We ran DFT (r2SCAN) on Ga$_{2}$Ir$_{3}$Ta (P4/mmm) and found that its bare Drude plasma energy is 6.06 eV, its energy of the lowest plasmon mode is 22.96 eV, its α$_{s}$ (opaque sample) is 45 %, its VLT (10 nm film) is 20 %, its width of the hyperbolic region is 0.00 eV and its average interband contribution to Im(ε) in the 800–2500 nm range is 12.
When GaCu$_{2}$Mg$_{3}$ (Fd-3m) is calculated with DFT (r2SCAN), the bare Drude plasma energy is 3.22 eV, the energy of the lowest plasmon mode is 12.86 eV, the plasmonic quality factor −ε$_{1}$/ε$_{2}$ at 633 nm is 0.94, the α$_{s}$ (opaque sample) is 25 %, the VLT (10 nm film) is 16 % and the average interband contribution to Im(ε) in the 800–2500 nm range is 82.
When Ni$_{2}$Hf$_{4}$SbAs (Pm) is calculated with DFT (r2SCAN), the bare Drude plasma energy is 2.91 eV, the lowest bare plasma energy over all polarisations is 1.88 eV, the energy of the lowest plasmon mode is 18.08 eV, the α$_{s}$ (opaque sample) is 49 %, the VLT (10 nm film) is 34 % and the width of the hyperbolic region is 0.00 eV.
When Zn$_{4}$Rh$_{4}$Y$_{3}$ (Immm) is calculated with DFT (r2SCAN), the bare Drude plasma energy is 3.58 eV, the lowest bare plasma energy over all polarisations is 2.86 eV, the energy of the lowest plasmon mode is 13.13 eV, the plasmonic quality factor −ε$_{1}$/ε$_{2}$ at 633 nm is 0.23, the α$_{s}$ (opaque sample) is 36 % and the VLT (10 nm film) is 18 %.
We ran DFT (r2SCAN) on NbNi6Sb (Pmm2) and found that its bare Drude plasma energy is 3.35 eV, its lowest bare plasma energy over all polarisations is 2.98 eV, its energy of the lowest plasmon mode is 16.10 eV, its α$_{s}$ (opaque sample) is 40 %, its VLT (10 nm film) is 16 % and its width of the hyperbolic region is 0.00 eV.
We ran DFT (r2SCAN) on Al$_{5}$Zr (Cmmm) and found that its bare Drude plasma energy is 5.40 eV, its lowest bare plasma energy over all polarisations is 4.46 eV, its energy of the lowest plasmon mode is 16.26 eV, its plasmonic quality factor −ε$_{1}$/ε$_{2}$ at 633 nm is 0.10, its α$_{s}$ (opaque sample) is 33 % and its VLT (10 nm film) is 13 %.
When Ta$_{2}$Te$_{3}$ (P2$_{1}$/m) is calculated with r2SCAN+rVV10, the bare Drude plasma energy is 1.80 eV, the lowest bare plasma energy over all polarisations is 1.24 eV, the energy of the lowest plasmon mode is 18.77 eV, the α$_{s}$ (opaque sample) is 60 %, the VLT (10 nm film) is 42 % and the width of the hyperbolic region is 0.00 eV.
We ran DFT (r2SCAN) on ScHfCu2Ge2 (P3m1) and found that its bare Drude plasma energy is 3.05 eV, its lowest bare plasma energy over all polarisations is 2.49 eV, its energy of the lowest plasmon mode is 16.51 eV, its α$_{s}$ (opaque sample) is 49 %, its VLT (10 nm film) is 22 % and its width of the hyperbolic region is 0.00 eV.
We ran DFT (r2SCAN) on Ca2NiAu3Ga4 (P-4m2) and found that its bare Drude plasma energy is 5.15 eV, its lowest bare plasma energy over all polarisations is 2.80 eV, its energy of the lowest plasmon mode is 11.91 eV, its plasmonic quality factor −ε$_{1}$/ε$_{2}$ at 633 nm is 0.72, its α$_{s}$ (opaque sample) is 30 % and its VLT (10 nm film) is 30 %.
We ran DFT (r2SCAN) on tetragonal DyRh₂Ge₂ (I4/mmm) and found that its bare Drude plasma energy is 4.17 eV, its lowest bare plasma energy over all polarisations is 3.47 eV, its energy of the lowest plasmon mode is 15.35 eV, its plasmonic quality factor −ε$_{1}$/ε$_{2}$ at 633 nm is 0.04, its α$_{s}$ (opaque sample) is 44 % and its VLT (10 nm film) is 30 %.
We ran DFT (r2SCAN) on SnAg$_{2}$YS$_{4}$ (P2/m) and found that its bare Drude plasma energy is 3.24 eV, its lowest bare plasma energy over all polarisations is 2.50 eV, its energy of the lowest plasmon mode is 15.51 eV, its interband absorption edge is 1.03 eV, its α$_{s}$ (opaque sample) is 69 % and its VLT (10 nm film) is 51 %.
When AlGa$_{2}$ZnY (I-4m2) is calculated with DFT (r2SCAN), the bare Drude plasma energy is 4.41 eV, the lowest bare plasma energy over all polarisations is 4.18 eV, the energy of the lowest plasmon mode is 14.25 eV, the α$_{s}$ (opaque sample) is 40 %, the VLT (10 nm film) is 18 % and the width of the hyperbolic region is 0.00 eV.
We ran DFT (r2SCAN) on CaCu4Si2 (Cmmm) and found that its bare Drude plasma energy is 6.56 eV, its lowest bare plasma energy over all polarisations is 6.27 eV, its energy of the lowest plasmon mode is 14.77 eV, its plasmonic quality factor −ε$_{1}$/ε$_{2}$ at 633 nm is 0.70, its α$_{s}$ (opaque sample) is 35 % and its VLT (10 nm film) is 45 %.
We ran DFT (r2SCAN) on Nb4C3S (P63/mmc) and found that its bare Drude plasma energy is 4.49 eV, its lowest bare plasma energy over all polarisations is 3.02 eV, its energy of the lowest plasmon mode is 23.14 eV, its plasmonic quality factor −ε$_{1}$/ε$_{2}$ at 633 nm is 0.28, its α$_{s}$ (opaque sample) is 37 % and its VLT (10 nm film) is 18 %.
When Ru$_{3}$Ta$_{2}$Mg (P4/mmm) is calculated with DFT (r2SCAN), the bare Drude plasma energy is 2.50 eV, the lowest bare plasma energy over all polarisations is 1.23 eV, the energy of the lowest plasmon mode is 16.79 eV, the α$_{s}$ (opaque sample) is 46 %, the VLT (10 nm film) is 15 % and the width of the hyperbolic region is 0.00 eV.
We ran DFT (r2SCAN) on Zn$_{3}$Ag$_{3}$Mg (P6$_{3}$/m) and found that its bare Drude plasma energy is 7.07 eV, its lowest bare plasma energy over all polarisations is 6.39 eV, its energy of the lowest plasmon mode is 9.21 eV, its plasmonic quality factor −ε$_{1}$/ε$_{2}$ at 633 nm is 1.8, its α$_{s}$ (opaque sample) is 21 % and its VLT (10 nm film) is 33 %.
When GaRh$_{5}$Sc$_{6}$ (Immm) is calculated with DFT (r2SCAN), the bare Drude plasma energy is 3.70 eV, the lowest bare plasma energy over all polarisations is 3.19 eV, the energy of the lowest plasmon mode is 11.55 eV, the plasmonic quality factor −ε$_{1}$/ε$_{2}$ at 633 nm is 0.59, the α$_{s}$ (opaque sample) is 39 % and the VLT (10 nm film) is 50 %.
We ran DFT (r2SCAN) on GaCuCaSr (Amm2) and found that its bare Drude plasma energy is 3.86 eV, its lowest bare plasma energy over all polarisations is 2.06 eV, its energy of the lowest plasmon mode is 10.20 eV, its plasmonic quality factor −ε$_{1}$/ε$_{2}$ at 633 nm is 0.79, its α$_{s}$ (opaque sample) is 41 % and its VLT (10 nm film) is 50 %.
We ran DFT (r2SCAN) on Ba2Pd8P (Amm2) and found that its bare Drude plasma energy is 2.88 eV, its lowest bare plasma energy over all polarisations is 1.71 eV, its energy of the lowest plasmon mode is 23.15 eV, its α$_{s}$ (opaque sample) is 45 %, its VLT (10 nm film) is 26 % and its width of the hyperbolic region is 0.00 eV.
We ran DFT (r2SCAN) on Ir$_{4}$WMg$_{3}$ (P4/mmm) and found that its bare Drude plasma energy is 2.59 eV, its energy of the lowest plasmon mode is 19.58 eV, its α$_{s}$ (opaque sample) is 44 %, its VLT (10 nm film) is 18 %, its width of the hyperbolic region is 0.00 eV and its average interband contribution to Im(ε) in the 800–2500 nm range is 40.
When NiCo$_{2}$Si$_{2}$ (Pmma) is calculated with DFT (r2SCAN), the bare Drude plasma energy is 4.31 eV, the lowest bare plasma energy over all polarisations is 2.39 eV, the energy of the lowest plasmon mode is 20.47 eV, the plasmonic quality factor −ε$_{1}$/ε$_{2}$ at 633 nm is 0.19, the α$_{s}$ (opaque sample) is 43 % and the VLT (10 nm film) is 32 %.
We ran DFT (r2SCAN) on PdIrP (P4/nmm) and found that its bare Drude plasma energy is 3.01 eV, its energy of the lowest plasmon mode is 21.32 eV, its α$_{s}$ (opaque sample) is 50 %, its VLT (10 nm film) is 27 %, its width of the hyperbolic region is 0.00 eV and its average interband contribution to Im(ε) in the 800–2500 nm range is 20.
When Ag3SiS4 (I-42m) is calculated with DFT (r2SCAN), the bare Drude plasma energy is 2.04 eV, the lowest bare plasma energy over all polarisations is 1.58 eV, the energy of the lowest plasmon mode is 1.45 eV, the transparency window width above the plasmon energy is 0.06 eV, the α$_{s}$ (opaque sample) is 75 % and the VLT (10 nm film) is 92 %.
When Sc$_{2}$BaSb$_{2}$O (P4/mmm) is calculated with r2SCAN+rVV10, the bare Drude plasma energy is 1.89 eV, the lowest bare plasma energy over all polarisations is 1.47 eV, the energy of the lowest plasmon mode is 12.03 eV, the α$_{s}$ (opaque sample) is 64 %, the VLT (10 nm film) is 42 % and the width of the hyperbolic region is 0.00 eV.
We ran DFT (r2SCAN) on AgGa2 (I4/mcm) and found that its bare Drude plasma energy is 7.67 eV, its lowest bare plasma energy over all polarisations is 7.29 eV, its energy of the lowest plasmon mode is 13.12 eV, its plasmonic quality factor −ε$_{1}$/ε$_{2}$ at 633 nm is 1.2, its α$_{s}$ (opaque sample) is 19 % and its VLT (10 nm film) is 14 %.
When AuMo$_{4}$Nb$_{5}$ (P4/mmm) is calculated with DFT (r2SCAN), the bare Drude plasma energy is 4.78 eV, the lowest bare plasma energy over all polarisations is 4.44 eV, the energy of the lowest plasmon mode is 11.29 eV, the plasmonic quality factor −ε$_{1}$/ε$_{2}$ at 633 nm is 0.31, the α$_{s}$ (opaque sample) is 34 % and the VLT (10 nm film) is 18 %.
When Zn$_{2}$Cu$_{5}$Pd (Pbam) is calculated with DFT (r2SCAN), the bare Drude plasma energy is 6.33 eV, the lowest bare plasma energy over all polarisations is 5.88 eV, the energy of the lowest plasmon mode is 10.27 eV, the plasmonic quality factor −ε$_{1}$/ε$_{2}$ at 633 nm is 1.3, the α$_{s}$ (opaque sample) is 23 % and the VLT (10 nm film) is 36 %.
We ran DFT (r2SCAN) on YPdP (P63/mmc) and found that its bare Drude plasma energy is 2.97 eV, its lowest bare plasma energy over all polarisations is 2.70 eV, its energy of the lowest plasmon mode is 16.93 eV, its α$_{s}$ (opaque sample) is 56 %, its VLT (10 nm film) is 27 % and its width of the hyperbolic region is 0.01 eV.
When Bi$_{2}$PtPd$_{9}$ (P4/mmm) is calculated with DFT (r2SCAN), the bare Drude plasma energy is 2.59 eV, the lowest bare plasma energy over all polarisations is 2.50 eV, the plasmonic quality factor −ε$_{1}$/ε$_{2}$ at 633 nm is 0.24, the α$_{s}$ (opaque sample) is 33 %, the VLT (10 nm film) is 17 % and the width of the hyperbolic region is 0.00 eV.
When SrCuGe (P-6m2) is calculated with DFT (r2SCAN), the bare Drude plasma energy is 4.77 eV, the lowest bare plasma energy over all polarisations is 2.16 eV, the energy of the lowest plasmon mode is 3.11 eV, the transparency window width above the plasmon energy is 0.00 eV, the plasmonic quality factor −ε$_{1}$/ε$_{2}$ at 633 nm is 0.71 and the α$_{s}$ (opaque sample) is 43 %.
We ran DFT (r2SCAN) on Al$_{5}$PtY$_{3}$ (P-62m) and found that its bare Drude plasma energy is 3.02 eV, its energy of the lowest plasmon mode is 14.50 eV, its α$_{s}$ (opaque sample) is 47 %, its VLT (10 nm film) is 20 %, its width of the hyperbolic region is 0.00 eV and its average interband contribution to Im(ε) in the 800–2500 nm range is 25.
We ran DFT (r2SCAN) on Nb4InC2Sb (P-6m2) and found that its bare Drude plasma energy is 3.98 eV, its lowest bare plasma energy over all polarisations is 2.19 eV, its energy of the lowest plasmon mode is 17.92 eV, its α$_{s}$ (opaque sample) is 43 %, its VLT (10 nm film) is 23 % and its width of the hyperbolic region is 0.10 eV.